DFT results

compound  symmetry  case  theory  DOS near EF (about ±0.4 eV) [states/eV per atom]
Pd₂AuSn₄ intermetallic  R-3m, No. 166  neutral Au_Pd defect, 28-atom cell  HISS  0.296